DFT results

PBE run on monoclinic Y2La2N3F3 [#6], -1.6% uniaxial strain along [001] finished: cell volume per atom = 17.2 Å^3/atom
PBEsol run on YRu3Si2 [P6/mmm] finished: cell volume per atom = 15.7 Å^3/atom